- TmPtP [P-6m2]: r²SCAN volume 18 A^3/atom